We ran DFT-r2SCAN on Pca2₁ ZrO2 with 3.12% Ca on cation sites, compensated by vacancies on 1.56% of O sites (film orientation (001), biaxial strain -2%, one Zr31CaO63 SQS, switching path: uniform, via Pbcm, oxygen through the cation planes) (remark: not checked against measurements) and found that its switching barrier is 128.9 meV per formula unit, its energy of the reversed state relative to the start, with the dopants left in place is -0.1 meV per formula unit and its spontaneous polarization (half the charge switched along c) is 64.6 μC/cm². When polar orthorhombic (Pca21) ZrO2 with Gd on 12.5% of the cation sites and Ta on 12.5% of the cation sites (stress-free boundary conditions, one quasirandom Zr24Gd4Ta4O64 simulation cell, whole-cell polarization switching that swaps polar and spacer layers) is calculated with DFT (LDA) (remark: not checked against measurements), the switching barrier is 26.4 meV per formula unit, the energy of the reversed state relative to the start, with the dopants left in place is -7.7 meV per formula unit and the spontaneous polarization (half the charge switched along c) is 55.2 μC/cm². We ran DFT-PBEsol on Pca2₁ Hf0.5Zr0.5O2 with 6.25% Al on cation sites, compensated by vacancies on 1.56% of O sites (film orientation (111), biaxial strain +1%, one Hf15Zr15Al2O63 SQS, switching path: uniform, via Pbcm, oxygen through the cation planes) (remark: not checked against measurements) and found that its switching barrier is 151.2 meV per formula unit, its energy of the reversed state relative to the start, with the dopants left in place is 13.7 meV per formula unit and its spontaneous polarization (half the charge switched along c) is 73.1 μC/cm². When wurtzite ZnO with Mg on 50% of the cation sites ((0001) film at +2% biaxial strain, one quasi-random Zn24Mg24O48 cell, uniform polarization reversal through the layered hexagonal structure) is calculated with r2SCAN+rVV10 (remark: not checked against measurements), the switching barrier is 65.8 meV per formula unit and the energy of the reversed state relative to the start, with the dopants left in place is 0.0 meV per formula unit. We ran DFT-PBEsol on Pca2₁ ZrO2 with 18.8% Sb on cation sites, compensated by vacancies on 4.69% of O sites (fully relaxed, one Zr26Sb6O61 SQS, uniform shift-across (SA) switching path through Pbcm, O passing through the cation planes) (remark: not checked against measurements) and found that its switching barrier is 146.5 meV per formula unit, its energy of the reversed state relative to the start, with the dopants left in place is 48.4 meV per formula unit and its spontaneous polarization (half the charge switched along c) is 72.2 μC/cm². When Pca2₁ ZrO2 with 6.25% Sc on cation sites, compensated by vacancies on 1.56% of O sites ((111)-oriented film at 0% epitaxial strain, biaxial, one Zr30Sc2O63 special quasirandom structure, uniform switching in which polar layers become spacers and vice versa) is calculated with r2SCAN+rVV10 (remark: not checked against measurements), the switching barrier is 35.8 meV per formula unit, the energy of the reversed state relative to the start, with the dopants left in place is 12.6 meV per formula unit, the spontaneous polarization (half the charge switched along c) is 49.5 μC/cm² and the spontaneous polarization (normal to the film) is 28.8 μC/cm². We ran HSE06 on r2SCAN+rVV10 geometries on Pca2₁ HfO2 with 3.12% Mg on cation sites, compensated by vacancies on 1.56% of O sites ((001) film, biaxial strain ε = -2%, one Hf31MgO63 quasirandom cell, lowest-lying unconstrained +P to −P path found, 32 f.u.) (remark: not checked against measurements; the path passes a structure below both polar states) and found that its switching barrier is 32.2 meV per formula unit. When wurtzite GaN with 8.33% Lu on the cation sublattice ((0001) film, biaxial strain ε = +3%, one Ga44Lu4N48 quasirandom cell, lowest-lying unconstrained +P to −P path found, 48 f.u.) is calculated with r2SCAN+rVV10 (remark: not checked against measurements), the switching barrier is 91.9 meV per formula unit. When polar orthorhombic (Pca21) HfO2 with uncompensated vacancies on 4.69% of the O sites (stress-free, Hf32O61 cell, uniform polarization reversal with the polar and spacer layers swapping roles) is calculated with DFT-r2SCAN (remark: not checked against measurements), the switching barrier is 78.2 meV per formula unit, the energy of the reversed state relative to the start, with the dopants left in place is 21.8 meV per formula unit and the spontaneous polarization (half the charge switched along c) is 52.8 μC/cm². When polar o-phase HfO2 (Pca2_1) doped with Y on 6.25% of cation sites, with 1.56% of the O sites vacant for charge compensation and a further 1.56% vacant uncompensated (0 GPa, one Hf30Y2O62 quasirandom supercell, lowest of the unconstrained ferroelectric switching paths found, 32 formula units) is calculated with HSE06 on r2SCAN+rVV10 geometries (remark: not checked against measurements; a path that begins at a vacancy wasn't tried), the switching barrier is 60.4 meV per formula unit. We ran DFT-r2SCAN on polar o-phase HfO2 (Pca2_1) doped with Ca on 3.12% of cation sites, with 1.56% of the O sites vacant for charge compensation and a further 1.56% vacant uncompensated (stress-free boundary conditions, one quasirandom Hf31CaO62 simulation cell, whole-cell polarization switching that swaps polar and spacer layers) (remark: not checked against measurements) and found that its switching barrier is 71.4 meV per formula unit, its energy of the reversed state relative to the start, with the dopants left in place is 22.2 meV per formula unit and its spontaneous polarization (half the charge switched along c) is 48.8 μC/cm². When wurtzite Zn0.67Mg0.33O with 8.33% Sr on the cation sublattice (0 GPa, one Zn28Mg16Sr4O48 quasirandom supercell, lowest of the unconstrained ferroelectric switching paths found, 48 formula units) is calculated with HSE06 on r2SCAN+rVV10 geometries (remark: not checked against measurements), the switching barrier is 40.1 meV per formula unit. We ran HSE06 on r2SCAN+rVV10 geometries on polar o-HfO2 co-doped with cation-site Y (3.12%) and anion-site F (1.56%) (stress-free boundary conditions, one quasirandom Hf31YO63F simulation cell, whole-cell polarization switching that swaps polar and spacer layers) (remark: not checked against measurements; may be too low, as this method's own top may lie elsewhere; another path to the same state is lower) and found that its switching barrier is 53.8 meV per formula unit. We ran r2SCAN+rVV10 on polar orthorhombic (Pca21) ZrO2 with Sr on 3.12% of the cation sites and compensating vacancies on 1.56% of the O sites ((001) film at 0% biaxial strain, one quasi-random Zr31SrO63 cell, uniform polarization reversal with oxygen crossing the cation planes, through Pbcm) (remark: not checked against measurements) and found that its switching barrier is 130.6 meV per formula unit, its energy of the reversed state relative to the start, with the dopants left in place is -0.1 meV per formula unit and its spontaneous polarization (half the charge switched along c) is 64.5 μC/cm². We ran DFT-r2SCAN on polar orthorhombic (Pca21) HfO2 with Ce on 37.5% of the cation sites (fully relaxed, one Hf20Ce12O64 SQS, uniform shift-across (SA) switching path through Pbcm, O passing through the cation planes) (remark: not checked against measurements; the polar phase is strongly distorted) and found that its switching barrier is 159.6 meV per formula unit, its energy of the reversed state relative to the start, with the dopants left in place is -1.4 meV per formula unit and its spontaneous polarization (half the charge switched along c) is 83.6 μC/cm². When polar o-HfO2 co-doped with cation-site Al (3.12%) and anion-site F (1.56%) (0 GPa, one Hf31AlO63F quasirandom supercell, lowest of the unconstrained ferroelectric switching paths found, 32 formula units) is calculated with HSE06 on r2SCAN+rVV10 geometries (remark: not checked against measurements), the switching barrier is 74.8 meV per formula unit.